First-principles data

O vacancy capturing one H in amorphous Ga-Zn-O (Ga:Zn = 2:1), local environment 2 Ga + 2 Zn, mean of 4 sites, E$_{F}$ at the CB minimum, energy references ½O$_{2}$ and ½H$_{2}$ by HSE06 hybrid DFT (remark: a learned potential made the glass; not checked against measurements) -> defect formation energy, q = +1 3.75 eV
AlIr (Pm-3m), free-standing (100) nanofilm (thickness 0.75 nm), thickness 5 atomic layers, two Al-terminated surfaces, T = 300 K, I ∥ [010] by r2SCAN meta-GGA (remark: not checked against measurements; magnetic here, unlike the bulk, perhaps spuriously) -> conductance per unit width in the ballistic limit 4.20 G₀/nm, Sharvin conductance per unit area 0.434 ×10¹⁵ S/m², ballistic conductance per area normalized to the bulk value 1.35, (σ/τ)/(σ/τ)_bulk at equal constant τ 0.947, percentage of ballistic conductance from the spin channel that dominates transport 50 %
reaction NH$_{2}$* + O* → NH* + OH* on Si-terminated C54-TiSi$_{2}$(111) by rev-vdW-DF2 (remark: this method missed its lab check; the surface itself rearranges) -> E$_{act}$ vs. separately adsorbed reactants 0.86 eV
Cu_5 adsorbed on O-for-N substituted TiN(111) (the next N layer fully replaced by O), most stable configuration found, no reaction with the surface by r²SCAN+rVV10 (remark: this method missed its lab check; an idealized termination) -> energy per atom to break the cluster up completely into isolated adatoms on the surface 0.65 eV, E_(N−1) + E$_{1}$ − E$_{N}$ (adsorbed clusters and isolated adatom) 0.74 eV, E$_{form}$ per atom (vs. bulk metal) 1.49 eV, cluster binding energy per atom with respect to atoms in vacuum (> 0 if bound) 2.65 eV, splitting energy into 3-atom + 2-atom adsorbed clusters 1.74 eV
monoclinic ZrO$_{2}$, silicon replacing zirconium, charge -1, spin 1/2, about C1 symmetry, nucleus: O with 1 Si at 1.67 Å and 2 Zr at 2.12 to 2.20 Å, 1.67 Å from the atom with the most spin by r²SCAN on HSE06 geometries (remark: in a test radical the isotropic part was over 25% off the all-electron value) -> isotropic ¹⁷O HFCC -52.0 MHz, axial component of the ¹⁷O hyperfine tensor, (A∥ − A$_{iso}$)/2 -9.26 MHz
3C-GaP, phosphorus vacancy, charge +2, spin 1/2, about C3v symmetry, nucleus: P with 4 Ga at 2.35 to 2.37 Å, 5.77 Å from the atom with the most spin, mean of 6 alike by DD-PBE0 on HSE06 geometries (remark: this charge is never the stable one) -> local spin population from Voronoi analysis 0.004 electrons
transformation of HCl plus In(OH)$_{2}$(PH$_{2}$)(H$_{2}$O) into PH$_{3}$ plus InCl(OH)$_{2}$(H$_{2}$O) under aqueous conditions, in pure water, 1 M undissociated molecules, continuum solvation only by PBE0-D3(BJ)/SMD//B3LYP-D4 (remark: checked against only a few measurements) -> reaction Gibbs energy Δ$_{r}$G at 25 °C -60.0 kJ mol⁻¹
amorphous oxide of In and Zn in the atomic ratio 1:5, Zn atom (bonded to 4 O; 3.63 Å from the defect) at interstitial H (charge -1; as a hydroxyl; nearest metals Zn at 2.3 Å, Zn at 2.3 Å, Zn at 2.6 Å, Zn at 2.7 Å and Zn at 2.9 Å) by HSE06 on r²SCAN geometries (remark: such values missed their lab check; a learned potential made the glass; it may ionize in a larger cell; metals trap two of the electrons, and in HSE06 such forms are almost never as stable as charge +1) -> ⁶⁷Zn quadrupole coupling C_Q (eQV_zz/h) 19.8 MHz
Si$_{4}$O$_{5}$N$_{2}$/Si(001) interface with a nearby oxygen vacancy, d = 0.6 Å into Si from interface 2, 2 bonded Si neighbours by TASK (remark: one site in one model; shallow levels aren't counted; a nearby site is lower; a lower state of another sort isn't counted) -> stable charge state throughout the Si band gap 0.00 e
the aqueous cleavage of the Ge-O bond of Ge(OGeH3)(OH)2-OGeH3 (a cluster model of GeO2) by H2O2 (keeping its O-O bond), 3 further explicit waters, etchant at 1 mol/L, associative path by ωB97M-V/SMD//B3LYP-D4 (remark: this method missed its lab check) -> Gibbs energy change ΔG for forming the prereaction complex from the separated reactants at 25 °C 16.5 kJ mol⁻¹, ΔG‡(TS1) relative to separated reactants (Ge–O formation + 3 H transfers, 25 °C) 76.1 kJ mol⁻¹, ΔG of the first intermediate (adduct) vs. separated reactants at 25 °C 38.5 kJ mol⁻¹, G(INT2, adduct) − G(separated reactants) at 25 °C 38.5 kJ mol⁻¹, ΔG$_{TS2}$ relative to the free reactants (Ge-O breaking, T = 25 °C) 47.0 kJ mol⁻¹, Gibbs free energy change from the separated reactants to the product complex at 25 °C 42.8 kJ mol⁻¹
clean ruthenium (0001) surface, (1-ethyl-1,4-cyclohexadiene)(ethylbenzene)ruthenium adsorbed on a full inhibitor layer of pyridine (bound by pyridine → pyridine*; 2.5 per nm²), 10 Pa gas pressure, 1.57 nm² cell by transition-state theory on optB88-vdW//r²SCAN+rVV10 (remark: not checked against measurements; with estimated vibrations) -> common logarithm of the fraction of sites occupied by the intact molecule at equilibrium at 250 °C, disregarding reactions -4.4
cadmium-doped tetragonal Hf$_{0.5}$Zr$_{0.5}$O$_{2}$ (space group P42/nmc) with Cd on 6.25% of its cation sites and compensating vacancies on 3.12% of its O sites, 0 GPa, Hf$_{15}$Zr$_{15}$Cd$_{2}$O$_{62}$ quasirandom supercell, single configuration by HSE06 hybrid DFT (remark: not checked against measurements; the tetragonal cell is distorted, and is tetragonal only on average) -> smallest pseudocubic lattice constant 5.102 Å, intermediate pseudocubic lattice parameter 5.105 Å, pseudocubic long-axis length 5.160 Å
AlOs (Pm-3m), H at a vacancy trap on the Os sublattice by PBEsol on rescaled r²SCAN geometries (remark: not checked against measurements) -> log10 of the vacancy concentration per host atom required to trap 50% of the H at 100 °C -11.5, log10 of the vacancy concentration per host atom required to trap 50% of the H at 400 °C -6.5, log10 of the vacancy concentration per host atom required to trap 50% of the H at 800 °C -4.2
zinc-blende BN, tantalum replacing boron, charge q = 0, 2S = 2, n$_{def}$ = 1×10²⁰ cm⁻³ by PBEsol (partly with r²SCAN force constants) + T-matrix and Boltzmann transport (remark: the same calculation in r2SCAN missed its lab check; leaves out scattering by the defect's spin or reorientation; rough, as a distortion around the defect is nearly unstable; the force constants are rough) -> lattice thermal conductivity at 300 K with defect scattering from the mass difference only 324 W m⁻¹ K⁻¹, κ$_{lat}$ at 300 K with the defect modeled as a pure force-constant perturbation 281 W m⁻¹ K⁻¹
cristobalite-like GeSe$_{2}$ (I-42d), carbon replacing germanium by r²SCAN+rVV10 with HSE06 band edges (remark: the carriers may be the host's own; such peaks were too low in GaN) -> emission peak energy for radiative hole capture in charge state -2 1.28 eV
SiH2(NEt2)2 adsorbed on Si(100)-(2×1), with one F on each dimer atom, coverage 0.42 per nm², intact by r²SCAN+rVV10 -> minimum non-bonding separation of adsorbate H from surface Si 2.83 Å, largest change in Si-H bond length on adsorption 0.033 Å
a-InGaZnO (In:Ga:Zn = 4:1:1), In atom (bonded to 6 O at 2.11 to 2.30 Å), no defects, quench #2 by r2SCAN meta-GGA (remark: such values missed their lab check, which had only other elements; a learned potential made the glass) -> ¹¹⁵In C_Q -142 MHz, asymmetry parameter η of the electric field gradient tensor 0.75
amorphous In2O3, O atom (bonded to 3 In; 3.62 Å from the defect) at an O vacancy (charge 0; the missing O was bonded to 4 In; nearest metals In at 1.6 Å, In at 1.8 Å, In at 2.2 Å, In at 2.5 Å and In at 3.6 Å) by HSE06 on r²SCAN geometries (remark: such values missed their lab check; a learned potential made the glass) -> ¹⁷O C_Q 5.15 MHz
Nb + Au system (two neutral atoms in free space), lowest electronic state found, unrestricted calculation by scalar-relativistic ωB97M-V (remark: unlike r2SCAN's) -> N↑ − N↓ at 0.8 Å separation 2
clean platinum (111) surface, reaction Mo(PhEt)2 → Mo(PhEt)* + PhEt* (Mo(PhEt)2 = bis(ethylbenzene)molybdenum), 10 Pa gas pressure, 1.07 nm² cell by transition-state theory on r²SCAN+rVV10 (remark: this method missed its lab check on sticking probabilities; crowded by its periodic images; from a constrained structure, not a true saddle; its electronic state is in doubt; the adsorbed molecule has a nearly broken bond; with estimated vibrations) -> Arrhenius parameter E$_{a}$ for the rate constant from the adsorbed state at 250 °C 0.98 eV, log10 of the forward prefactor in s⁻¹ at 250 °C, with the adsorbed state as the initial state 15.4, log k (base 10, k in s⁻¹) for the surface reaction from the adsorbed state at 250 °C 6.0
zinc-blende CdS (F-43m), tantalum replacing cadmium by DD-RSH-CAM -> photoluminescence linewidth at 300 K for recombination of a conduction-band electron with the defect in charge state +3 0.37 eV
adsorbate-free Ru(0001) against non-crystalline Si$_{3}$N$_{4}$ with 4.3 NH$_{2}$ and 4.3 NH per square nanometre, initial uptake of bis(ethylcyclopentadienyl)ruthenium after the inhibitor diethyl disulfide (100 Pa; a layer with a one-molecule gap in each cell wherever it stays), precursor partial pressure 10 Pa by transition-state theory on r²SCAN+rVV10 (no better than guessing on published processes) (remark: this method missed its lab check on sticking probabilities; first steps on ideal surfaces, not a film's selectivity; one patch of a glass that a learned potential made; the slab has a lower form; this approach missed its lab check on selectivity; uptake on Ru(0001) is rough; uptake on Si3N4 is rough) -> log10 of the ratio of the uptake rate on Ru(0001) to that on Si$_{3}$N$_{4}$ at 150 °C 24.2, log10 of the ratio of the uptake rate on Ru(0001) to that on Si$_{3}$N$_{4}$ at 250 °C 20.6, log10 of the ratio of the uptake rate on Ru(0001) to that on Si$_{3}$N$_{4}$ at 350 °C 18.1
CuLa$_{2}$Ge$_{6}$ (Amm2), crystal structure from r2SCAN, cell edges b, a, c in order of increasing length by HSE06 hybrid DFT -> (ρ₀λ)_a, constant mean free path 22.9 ×10⁻¹⁶ Ω m², product of bulk resistivity and electron mean free path for current along b, with constant mean free path 20.2 ×10⁻¹⁶ Ω m², ρλ along the c axis at constant λ 50.0 ×10⁻¹⁶ Ω m², ρλ product (constant mean free path, from the direction-averaged conductivity) 26.5 ×10⁻¹⁶ Ω m²
Al$_{2}$Cu (I4/mcm), free-standing (110) nanofilm (thickness 2.83 nm), [1-1-1] transport at 300 K, 27 atomic layers, two Al-terminated surfaces with an as-cut outer Al–Cu interlayer distance of 0.77 Å by r2SCAN meta-GGA (remark: not checked against measurements) -> conductance per unit width in the ballistic limit 31.6 G₀/nm, Sharvin conductance per unit area 0.867 ×10¹⁵ S/m², ballistic conductance per area normalized to the bulk value 0.908, (σ/τ)/(σ/τ)_bulk at equal constant τ 0.768
free-standing 2H-WSe$_{2}$ monolayer with Au at the W site by r²SCAN+rVV10 -> charge state with the lowest formation energy at midgap E$_{F}$ 0.00 e
CH$_{3}$CH$_{2}$CH$_{2}$CH$_{2}$* → CH$_{3}$CH$_{2}$CH$_{2}$CH* + H* on the Si-terminated Mo$_{3}$Si(110) surface by RPBE//rev-vdW-DF2 (remark: not checked against measurements) -> reaction energy for separately adsorbed reactants and products 0.86 eV
gaseous TiCl4(OH2), name: aquatetrachlorotitanium by ωB97M-V//ωB97X-D3(BJ) -> energy change on structural relaxation of the cation after vertical ionization -1.07 eV, anion relaxation energy (E$_{relaxed}$ − E$_{neutral}$ geometry) -0.63 eV
Ir (Fm-3m), free-standing 1.09 nm thick (110) film, 8 atomic layers, with 9.5 H atoms/nm² adsorbed in an ordered layer on the top face, 300 K, current along [1-10] by r2SCAN meta-GGA (remark: not checked against measurements) -> conductance per unit width in the ballistic limit 22.9 G₀/nm, Sharvin conductance per unit area 1.63 ×10¹⁵ S/m², ballistic conductance per area normalized to the bulk value 0.810, (σ/τ)/(σ/τ)_bulk at equal constant τ 0.540
elementary step Zn(C$_{2}$H$_{5}$)* → Zn* + C$_{2}$H$_{5}$* on the (110) surface of molybdenum by r²SCAN+rVV10//rev-vdW-DF2 (remark: the same calculation in rev-vdW-DF2 missed its lab check) -> activation barrier relative to the adsorbed reactant 0.13 eV
wet-chemical oxidation by aqueous HO$_{2}$⁻ of the Ge-H bond in Ge(GeH$_{3}$)(OH)$_{2}$-H (cluster model for germanium), explicit solvation by 3 extra waters, 1 molar etchant, oxidation in more than one elementary step by r²SCAN-D4/SMD//B3LYP-D4 (remark: this method missed its lab check; ωB97M-V's barriers for Ge and SiGe are far above those from measured etch rates) -> activation free energy at 25 °C (largest rise from the reactants or any earlier minimum) 58.5 kJ mol⁻¹, base-10 logarithm of the per-bond Eyring rate in s⁻¹ at 25 °C and an etchant concentration of 1 mol L⁻¹ 2.5
gas-phase dissociative ionization e⁻ + AlCl3(NCMe) → AlCl2(NCMe)⁺ + Cl + 2 e⁻, NCMe: acetonitrile by PBE0-D3(BJ)//ωB97X-D3(BJ) (remark: not checked against measurements) -> thermochemical threshold at 0 K 10.95 eV
a-InGaZnO (In:Ga:Zn = 2:1:3), O atom (bonded to 1 In, 1 Ga and 2 Zn at 1.97 to 2.17 Å), no defects, quench #1 by HSE06 on r²SCAN geometries (remark: such values missed their lab check; a learned potential made the glass) -> ¹⁷O C_Q -3.30 MHz